Q: What does r²SCAN+rVV10 give for a free-standing θ-Al₂O₃(2̄01) slab (C2/m) with 6 cation layers (indexing cell 11.8 × 2.9 × 5.6 Å, surface cell 2×1, H₂O coverage per face: 2 per 41 Å²) (remark: not checked against measurements; sensitive to the arrangement of H)?
A: The magnitude of the difference between its faces' vacuum levels is 0.01 eV and the change in ionisation energy from the bare film (from the bulk band edge, mean of both faces) is -0.22 eV.

Task: estimate the LDA on r²SCAN+rVV10 geometries result for a substrate-free HfO₂ film 6 cation layers thick, cut parallel to the (010) plane of the non-polar Pbcn crystal (top and bottom surfaces each with 1 H₂O added per 25 Å², Miller indices of the 4.9 × 5.7 × 5.2 Å cell) (remark: not checked against measurements; it may have no barrier to the lower form; sensitive to the arrangement of H; only metastable).
Answer: magnitude of the difference between its faces' vacuum levels 0.00 eV

Task: estimate the r²SCAN+rVV10 result for a free-standing (011) film of 8 cation layers cut from monoclinic (P21/c) Hf0.5Zr0.5O2 (Hf and Zr in alternate planes, with 1 NH3 taken up on each face per 38 Å² cell) (remark: not checked against measurements; sensitive to the arrangement of H).
Answer: magnitude of the difference between its faces' vacuum levels 0.03 eV and change in ionisation energy from the bare film (from the bulk band edge, mean of both faces) -0.17 eV

Q: What does LDA on r²SCAN+rVV10 geometries give for an unsupported ZnO(100) film (NaCl structure, Fm-3m, 8 cation layers) (2×2 in-plane cell, uptake of 2 H₂O per face per 36 Å²) (remark: not checked against measurements; sensitive to the arrangement of H)?
A: The magnitude of the difference between its faces' vacuum levels is 0.01 eV.